Simulation summary

double perovskite barium indium tantalate was studied in r2SCAN+rVV10, where its density equals 7.80 g/cm³, its energy above competing phases equals -78 meV/atom and its cohesive energy equals 6.31 eV/atom.

Within DFT-r2SCAN, hexagonal SrCaPt8B2 in P6/mmm, hexagonal is found to have a density of 14.40 g/cm³, an energy above competing phases of -10 meV/atom, a cohesive energy of 5.85 eV/atom and a states at Fermi level of 0.45 per eV per atom.

hexagonal RbBeAs in P63/mmc, hexagonal was studied in r2SCAN+rVV10, where its density equals 3.89 g/cm³, its energy above competing phases equals 61 meV/atom and its cohesive energy equals 3.09 eV/atom.

Ti3TlC in Pm-3m was studied in DFT-r2SCAN, where its density equals 7.83 g/cm³, its energy above competing phases equals 15 meV/atom, its cohesive energy equals 5.28 eV/atom and its states at Fermi level equals 0.58 per eV per atom.

orthorhombic La3Pd2Ge2 in Immm, orthorhombic was studied in DFT-r2SCAN, where its density equals 7.21 g/cm³, its energy above competing phases equals 51 meV/atom, its cohesive energy equals 4.88 eV/atom and its states at Fermi level equals 0.82 per eV per atom.

ScHf2N3 in P-3m1 was studied in DFT-r2SCAN, where its density equals 10.68 g/cm³, its energy above competing phases equals 11 meV/atom, its cohesive energy equals 7.22 eV/atom and its states at Fermi level equals 0.24 per eV per atom.

Within DFT-r2SCAN, monoclinic strontium nickel tungstate (Sr2NiWO6) in P21/c, monoclinic is found to have a density of 6.99 g/cm³ and an energy above competing phases of -35 meV/atom. Measurements on Sr2NiWO6 (tetragonal double perovskite, I4/m) find a density of 6.97 g/cm³ (powder, nanostructure, 292 K, X-ray density, nanocrystalline, 49 nm crystallites, XRD Rietveld refinement).

NaCl-type barium telluride was studied in DFT-r2SCAN, where its density equals 4.99 g/cm³ and its cohesive energy equals 4.27 eV/atom. Measurements on it find a density of 5.13 g/cm³ (298 K) and a cohesive energy of 707 kJ/mol, or 3.66 eV per atom (heats of formation).

Within r2SCAN+U+rVV10, orthorhombic Ca2Cu2O5 in Pna21, orthorhombic is found to have a density of 4.22 g/cm³ and an energy above competing phases of 25 meV/atom.

Within DFT-r2SCAN, cubic Hf3MoN4 in Pm-3m, cubic is found to have a density of 12.59 g/cm³, an energy above competing phases of 156 meV/atom, a cohesive energy of 6.97 eV/atom and a states at Fermi level of 0.29 per eV per atom.

Within DFT-r2SCAN, monoclinic sodium cuprate(III) (NaCuO2) in C2/m, monoclinic is found to have a density of 4.32 g/cm³ and a cohesive energy of 3.82 eV/atom.

Within DFT-r2SCAN, orthorhombic La3Al2Ge2 in Immm, orthorhombic is found to have a density of 5.57 g/cm³, an energy above competing phases of -4 meV/atom, a cohesive energy of 4.63 eV/atom and a states at Fermi level of 0.39 per eV per atom.

Within DFT-r2SCAN, tetragonal FeCo5Ga2 in P4/mmm, tetragonal is found to have a density of 8.85 g/cm³, an energy above competing phases of -5 meV/atom, a cohesive energy of 4.41 eV/atom and a states at Fermi level of 0.27 per eV per atom.

Within DFT-r2SCAN, Hf2TiO6 in Pbcn is found to have a density of 8.08 g/cm³, an energy above competing phases of 22 meV/atom and a cohesive energy of 7.45 eV/atom.

Within DFT-r2SCAN, trigonal BaMg2RhH8 in P-3m1, trigonal is found to have a density of 3.73 g/cm³, an energy above competing phases of 22 meV/atom, a cohesive energy of 2.90 eV/atom and a states at Fermi level of 0.13 per eV per atom.

tetragonal BiThTe in P4/nmm, tetragonal was studied in r2SCAN+rVV10, where its density equals 10.13 g/cm³, its energy above competing phases equals -32 meV/atom, its cohesive energy equals 4.89 eV/atom and its states at Fermi level equals 0.48 per eV per atom.

CuAu-ordered InGaP2 in P-4m2, tetragonal was studied in DFT-r2SCAN, where its density equals 4.47 g/cm³, its energy above competing phases equals 29 meV/atom and its cohesive energy equals 3.43 eV/atom.

orthorhombic Sr2Rh5B4 in Fmmm, orthorhombic was studied in DFT-r2SCAN, where its density equals 7.76 g/cm³, its energy above competing phases equals 1 meV/atom, its cohesive energy equals 5.69 eV/atom and its states at Fermi level equals 0.41 per eV per atom.

Within DFT-r2SCAN, Th2IrAu in R-3m is found to have a density of 13.22 g/cm³, an energy above competing phases of 33 meV/atom, a cohesive energy of 6.51 eV/atom and a states at Fermi level of 0.69 per eV per atom.

Within DFT-r2SCAN, rhombohedral magnesium hafnate (MgHfO3) in R-3, rhombohedral is found to have a density of 7.27 g/cm³, an energy above competing phases of 56 meV/atom and a cohesive energy of 6.73 eV/atom.

Within r2SCAN+rVV10, tetragonal AgFe2InTe4 in I-42m, tetragonal is found to have a density of 5.78 g/cm³, an energy above competing phases of 95 meV/atom and a cohesive energy of 3.33 eV/atom.

Be4Te3Se in I-42m was studied in DFT-r2SCAN, where its density equals 4.88 g/cm³, its energy above competing phases equals 22 meV/atom and its cohesive energy equals 3.63 eV/atom.

Within DFT-r2SCAN, ScInO3 in R-3 is found to have a density of 5.65 g/cm³, an energy above competing phases of 37 meV/atom and a cohesive energy of 5.81 eV/atom.

monoclinic AgCr5S8 in P21/m, monoclinic was studied in DFT-r2SCAN, where its density equals 4.06 g/cm³, its energy above competing phases equals 22 meV/atom and its cohesive energy equals 4.07 eV/atom.

Within DFT-r2SCAN, orthorhombic MnPd6Zn5 in Cmmm, orthorhombic is found to have a density of 10.02 g/cm³, an energy above competing phases of 7 meV/atom, a cohesive energy of 3.51 eV/atom and a states at Fermi level of 0.20 per eV per atom.

Within DFT-r2SCAN, rhombohedral Y3RuO6 in R-3, rhombohedral is found to have a density of 5.92 g/cm³ and a cohesive energy of 6.71 eV/atom.

Within DFT-r2SCAN, triclinic Fe7Co4Ga in P-1, triclinic is found to have a density of 8.27 g/cm³, an energy above competing phases of 53 meV/atom, a cohesive energy of 4.67 eV/atom and a states at Fermi level of 0.42 per eV per atom.

Ruddlesden-Popper SrSm2Al2O7 was studied in DFT-r2SCAN, where its density equals 6.71 g/cm³ and its energy above competing phases equals -19 meV/atom.

Within DFT-r2SCAN, hexagonal Zr3Bi in P63/mmc, hexagonal (spin polarisation off) is found to have a density of 8.72 g/cm³, a cohesive energy of 5.06 eV/atom and a states at Fermi level of 1.28 per eV per atom.

orthorhombic Tb11Ni4Zn9 in Cmmm, orthorhombic was studied in DFT-r2SCAN, where its density equals 8.49 g/cm³, its energy above competing phases equals 3 meV/atom and its states at Fermi level equals 0.66 per eV per atom.

Ge3Te4 in R-3m was studied in DFT-r2SCAN, where its density equals 6.16 g/cm³, its energy above competing phases equals 50 meV/atom and its states at Fermi level equals 0.60 per eV per atom.

Within DFT-r2SCAN, monoclinic BaMoTeO5F2 in P21/c, monoclinic is found to have a density of 5.20 g/cm³, an energy above competing phases of -15 meV/atom and a cohesive energy of 5.02 eV/atom.